[optB86b-vdW on r²SCAN geometries] TiSi₂ (titanium disilicide) (space group Fddd), vacancy-mediated migration of Li, on Si's site, paired with a vacancy of Si, axes a < b < c (remark: not checked against measurements; activation energies built on it missed their lab check): barrier to long-range 3D migration = 0.99 eV, E_saddle,max (solute hops) − E_min (solute–vacancy pair) = 0.11 eV
[ωB97M-V//ωB97X-D3(BJ)] gas-phase dissociative electron attachment e⁻ + Mo(vinyl)F5 → MoF5 + C2H3⁻ (remark: not checked against measurements): thermodynamic energy threshold E_thr at 0 K = 0.58 eV
[rev-vdW-DF2] gaseous CdC10H20N2S4 in the saturated vapor over solid Cd2(S2CNEt2)4, molecular crystal, space group P21/c, 2 formula units per primitive cell (remark: this method missed its lab check on differences between like compounds; melting and decomposition are ignored; this method overstates metal-organics' vapor pressures, on average over tenfold; this functional's sublimation energies depend on the pseudopotentials): amount fraction at the temperature at which the equilibrium vapour pressure is 1 Torr = 1
[r²SCAN+rVV10] one Ru atom on free-standing monolayer 1T-HfSe2 with one Se vacancy in the upper face, where it lands from below: atoms-in-molecules (AIM) charge on Ru = -0.65 e, Ru magnetic moment (Hirshfeld) = 0.00 Bohr magnetons, net spin magnetization = 0 Bohr magnetons, r_min(Ru–Se) = 2.44 Å, r_min(Ru–Hf) = 2.59 Å
[DFT (PBEsol)] Rh (rhodium) (space group Fm-3m), H atoms randomly occupying interstitial sites, 2.9 per 100 lattice sites: minimum interatomic distance r_min for H-H pairs = 2.69 Å, closest H···Rh contact = 1.91 Å, minimum interatomic distance r_min for Rh-Rh pairs = 2.63 Å
[rev-vdW-DF2] (111) face of bare copper, ordered monolayer of the alcohol C18H38O (R-OH → RO* + ½ H2, R = octadecyl) (remark: not checked against measurements; a small difference, which magnifies errors): reaction energy ΔEr per molecule inserted into the monolayer (from 3.64 to 4.55 molecules/nm², negative if downhill) = -1.7 eV, reaction energy ΔEr per molecule inserted into the monolayer (from 4.55 to 5.21 molecules/nm², negative if downhill) = -0.6 eV
[transition-state theory on rev-vdW-DF2//r²SCAN+rVV10] amorphous Al₂O₃ with 7.2 OH per 100 Å² of surface, reaction O-H* + MoCl5 → O-MoCl4* + HCl at a full inhibitor layer of 1,2,4-triazole (bound by triazole + OH* → C2H2N3* + H2O; 2.7 per nm²), 1.11 nm² cell, gas at 10 Pa (remark: not checked against measurements; one patch of a glass that a learned potential made; the slab has a lower form; with estimated vibrations): log10 of the net turnover frequency in s⁻¹ at 250 °C, neglecting competing reactions = 0.7, log10 of the net turnover frequency in s⁻¹ at 400 °C, neglecting competing reactions = 1.2, log10 of the net turnover frequency in s⁻¹ at 550 °C, neglecting competing reactions = 0.9
[rev-vdW-DF2] Mo((CH₃)₃CN)/Mo(321): sum of net atomic Bader charges over the adsorbate = -0.66 e, adsorption-induced work function change at a coverage of one adsorbate per 1.11 nm² = -0.56 eV, highest unscaled harmonic adsorbate frequency ω_max = 3007 1/cm